Computed values

Within PBEsol, monoclinic calcium silver gold oxide (Ca4AgAuO6) [C2/m] ((1,1) superlattice) is found to have a DOS within ~0.4 eV of EF of 0.133 states/eV per atom.

Within optB86b-vdW, orthorhombic Hf-Zr-Sc-Nb compound Hf2ZrScNb4 [Cmm2] ((1,1) superlattice) is found to have a DOS within ~0.4 eV of EF of 1.499 states/eV per atom.

orthorhombic W-Co-Ir compound W2CoIr [Pmma] ((2,2) superlattice) was studied in PBEsol, where its DOS within ~0.4 eV of EF equals 0.783 states/eV per atom.

Within HSE06, orthorhombic Cu-Ag-Sn compound Cu3Ag3Sn2 [Pmm2] ((1,1) superlattice) is found to have a DOS within ~0.4 eV of EF of 0.223 states/eV per atom.

Within PBEsol, Ca4CdSnPb [R-3m] (2 + 2 superlattice) is found to have a DOS within ~0.4 eV of EF of 0.280 states/eV per atom.

monoclinic SnSi2Ge2C [Pm] ((1,1) superlattice) was studied in PBEsol (remark: doubtful: differences from other cells or methods may come from unequal k-meshes, smearings or other settings), where its DOS within ~0.4 eV of EF equals 0.153 states/eV per atom.

Within HSE06, tetragonal Yb-Pd-Pt-Pb compound YbPdPtPb [P4/mmm] ((1,1) superlattice) is found to have a DOS within ~0.4 eV of EF of 0.442 states/eV per atom.

Within HSEsol, trigonal dizirconium carbide (Zr2C) [P-3m1] is found to have a DOS within ~0.4 eV of EF of 0.522 states/eV per atom.

Within r2SCAN, orthorhombic ordered Ba0.5Sr0.5CuGe2 [Amm2] ((1,1) superlattice) is found to have a DOS within ~0.4 eV of EF of 0.373 states/eV per atom.

orthorhombic Zr-Al compound Zr2Al [Cmcm] was studied in HSE06, where its DOS within ~0.4 eV of EF equals 0.653 states/eV per atom.

Ca2LiCdGa6 [P-4m2] (1 + 1 superlattice) was studied in revTPSS, where its DOS within ~0.4 eV of EF equals 0.312 states/eV per atom.

LaCuInGa2 [Imm2] was studied in PBEsol, where its DOS within ~0.4 eV of EF equals 0.310 states/eV per atom.

Within PBEsol, cubic hafnium carbide (Hf4C) [Pm-3m] is found to have a DOS within ~0.4 eV of EF of 1.132 states/eV per atom.

trigonal Ni2TeSe6 [P-31m] was studied in r2SCAN, where its DOS within ~0.4 eV of EF equals 0.523 states/eV per atom.

L12 Co3Ti [Pm-3m] was studied in SOGGA, where its DOS within ~0.4 eV of EF equals 1.250 states/eV per atom, its spin polarization ratio near the Fermi energy equals -42.68 % and its largest on-site spin moment equals 0.933 μ_B.

Co2PtPdCuSi [P-4m2] (2 + 2 superlattice) was studied in BEEF-vdW, where its DOS within ~0.4 eV of EF equals 1.004 states/eV per atom, its spin polarization ratio near the Fermi energy equals -65.45 % and its largest on-site spin moment equals 1.873 μ_B.

Within r2SCAN, TaMoC2 [P-6m2] (1 + 1 superlattice) is found to have a DOS within ~0.4 eV of EF of 0.502 states/eV per atom.

Ti2CuAl2 [I4mm] was studied in r2SCAN, where its DOS within ~0.4 eV of EF equals 0.645 states/eV per atom.

Within r2SCAN, tetragonal V-Pd-Pt compound VPd2Pt2 [P4/m] ((1,1) superlattice) is found to have a DOS within ~0.4 eV of EF of 1.052 states/eV per atom.

cubic Ni-Al compound NiAl2 [Fm-3m] was studied in HSE06, where its DOS within ~0.4 eV of EF equals 0.336 states/eV per atom.

orthorhombic Rh-Pt-Ga compound RhPt2Ga2 [Cmmm] was studied in r2SCAN, where its DOS within ~0.4 eV of EF equals 0.289 states/eV per atom.

Ba2Au3Al4As [P-4m2] was studied in r²SCAN+rVV10, where its DOS within ~0.4 eV of EF equals 0.489 states/eV per atom.

cubic lithium iridium silicide (LiIr2Si) [Fm-3m] was studied in LDA (VWN), where its DOS within ~0.4 eV of EF equals 0.316 states/eV per atom.

Within r2SCAN, Zr2CN [Pmmn] (2 + 2 superlattice) is found to have a DOS within ~0.4 eV of EF of 0.217 states/eV per atom, a G_Hill of 182.8 GPa, a Hill-averaged Young's modulus of 439.7 GPa, a VRH Poisson's ratio of 0.203, a speed of sound (longitudinal, polycrystalline) of 8.446 km s⁻¹ and a transverse elastic wave velocity in the polycrystal of 5.158 km s⁻¹.